Computed values

Within r2SCAN shifted to the HSE06 gap, PtAu2F8 in P21/c is found to have a calculated onset above band gap of 0.49 eV, an onset of direct absorption at 10 per μm of 3.37 eV, a direct absorption at 589 nm of 0.00 per μm and an efficiency of an ideal solar cell 0.5 μm thick by direct absorption of 7.9 %.
Rb<sub>2</sub>N<sub>2</sub>Te in C2/c was studied in r2SCAN+rVV10 shifted to the HSE06 gap, where its calculated onset above band gap equals 0.15 eV, its onset of direct absorption at 10 per μm equals 2.81 eV, its direct absorption at 589 nm equals 0.00 per μm and its efficiency of an ideal solar cell 0.5 μm thick by direct absorption equals 7.0 %.
Li3Y3PaS8 in R-3m was studied in r2SCAN shifted to the HSE06 gap, where its calculated onset above band gap equals 0.09 eV, its onset of direct absorption at 10 per μm equals 4.44 eV, its direct absorption at 589 nm equals 1.8 per μm and its efficiency of an ideal solar cell 0.5 μm thick by direct absorption equals 25.5 %.
Within r2SCAN+rVV10 shifted to the HSE06 gap, C<sub>22</sub>H<sub>4</sub>F<sub>10</sub>N<sub>4</sub>O<sub>2</sub> in P-1 is found to have a calculated onset above band gap of 0.27 eV, an onset of direct absorption at 10 per μm of 3.35 eV, a direct absorption at 589 nm of 0.00 per μm and an efficiency of an ideal solar cell 0.5 μm thick by direct absorption of 1.8 %.
Within r2SCAN shifted to the HSE06 gap, SnIrS (tin iridium sulfide) in P2<sub>1</sub>/c is found to have a calculated onset above band gap of 0.55 eV, an onset of direct absorption at 10 per μm of 1.56 eV, a direct absorption at 589 nm of 27 per μm and an efficiency of an ideal solar cell 0.5 μm thick by direct absorption of 15.1 %.
Ag<sub>3</sub>SF in R3 was studied in r2SCAN shifted to the HSE06 gap, where its calculated onset above band gap equals 0.19 eV, its onset of direct absorption at 10 per μm equals 2.71 eV, its direct absorption at 589 nm equals 5.3 per μm and its efficiency of an ideal solar cell 0.5 μm thick by direct absorption equals 24.9 %.
Within r2SCAN shifted to the HSE06 gap, scandium(III) sulfide (Sc<sub>2</sub>S<sub>3</sub>) in C2/m is found to have a calculated onset above band gap of 0.97 eV, an onset of direct absorption at 10 per μm of 3.17 eV, a direct absorption at 589 nm of 0.00 per μm and an efficiency of an ideal solar cell 0.5 μm thick by direct absorption of 5.1 %.
Rb<sub>2</sub>PbThSe<sub>4</sub> (rubidium lead thorium selenide) in P2/m was studied in r2SCAN+rVV10 shifted to the HSE06 gap, where its calculated onset above band gap equals 0.87 eV, its onset of direct absorption at 10 per μm equals 3.35 eV, its direct absorption at 589 nm equals 0.00 per μm and its efficiency of an ideal solar cell 0.5 μm thick by direct absorption equals 3.9 %.
Cr3W(PO4)6 in P1 was studied in r2SCAN+U shifted to the HSE06 gap, where its calculated onset above band gap equals 0.04 eV, its onset of direct absorption at 10 per μm equals 2.19 eV, its direct absorption at 589 nm equals 0.95 per μm and its efficiency of an ideal solar cell 0.5 μm thick by direct absorption equals 20.4 %.
LiScIn<sub>4</sub>S<sub>8</sub> (lithium scandium indium sulfide) in R3m was studied in r2SCAN shifted to the HSE06 gap, where its calculated onset above band gap equals 0.43 eV, its onset of direct absorption at 10 per μm equals 3.18 eV, its direct absorption at 589 nm equals 0.65 per μm and its efficiency of an ideal solar cell 0.5 μm thick by direct absorption equals 16.0 %.
Within r2SCAN shifted to the HSE06 gap, RhNa<sub>2</sub>TeO<sub>6</sub> in R3 is found to have a calculated onset above band gap of 0.00 eV, an onset of direct absorption at 10 per μm of 2.11 eV, a direct absorption at 589 nm of 9.2 per μm and an efficiency of an ideal solar cell 0.5 μm thick by direct absorption of 19.2 %.
Within r2SCAN shifted to the HSE06 gap, AcNpN<sub>3</sub> (actinium neptunium nitride) in R-3c is found to have a calculated onset above band gap of 0.46 eV, an onset of direct absorption at 10 per μm of 2.34 eV, a direct absorption at 589 nm of 0.41 per μm and an efficiency of an ideal solar cell 0.5 μm thick by direct absorption of 15.6 %.
Within r2SCAN+rVV10 shifted to the HSE06 gap, Ag<sub>2</sub>SiSe<sub>3</sub> in Cc is found to have a calculated onset above band gap of 0.32 eV, an onset of direct absorption at 10 per μm of 2.94 eV, a direct absorption at 589 nm of 0.00 per μm and an efficiency of an ideal solar cell 0.5 μm thick by direct absorption of 13.7 %.
Cs<sub>4</sub>Sn<sub>2</sub>Te<sub>7</sub> (cesium tin telluride) in C2/c was studied in r2SCAN+rVV10 shifted to the HSE06 gap, where its calculated onset above band gap equals 0.03 eV, its onset of direct absorption at 10 per μm equals 2.24 eV, its direct absorption at 589 nm equals 3.7 per μm and its efficiency of an ideal solar cell 0.5 μm thick by direct absorption equals 22.8 %.
KCoFe<sub>2</sub>Br<sub>8</sub> (potassium cobalt iron bromide) in P1 was studied in r2SCAN+U+rVV10 shifted to the HSE06 gap, where its calculated onset above band gap equals 0.20 eV, its onset of direct absorption at 10 per μm equals 2.68 eV, its direct absorption at 589 nm equals 0.00 per μm and its efficiency of an ideal solar cell 0.5 μm thick by direct absorption equals 18.3 %.
Cs<sub>2</sub>Se<sub>5</sub> (cesium selenide) in P2<sub>1</sub>2<sub>1</sub>2<sub>1</sub> was studied in r2SCAN+rVV10 shifted to the HSE06 gap, where its calculated onset above band gap equals 0.06 eV, its onset of direct absorption at 10 per μm equals 2.15 eV, its direct absorption at 589 nm equals 9.4 per μm and its efficiency of an ideal solar cell 0.5 μm thick by direct absorption equals 26.4 %.